Formula & Space group & Case & Theory & Remark & Result \\
\hline
SrTa2S5O & Cm & +2% uniaxial strain along [001] & DFT-PBEsol & without LO-TO splitting & highest Γ-point phonon frequency 552 cm^-1 \\
CdNaCsS2 & P3m1 & - & PET-MAD-S 1.6 (machine-learned potential) & - & volume per atom 28 Å3/atom \\
ordered In0.5Al0.5P & P-4m2 & P = 1.5 GPa & DFT-HSE06 & without LO-TO splitting & highest Γ-point phonon frequency 443 cm^-1 \\
LiK2As & R3m & - & DFT-PBEsol & - & Hill shear modulus 7.54 GPa; Young's modulus (Voigt–Reuss–Hill average) 18.01 GPa; C11 39.02 GPa; C12 12.02 GPa; C13 6.07 GPa \\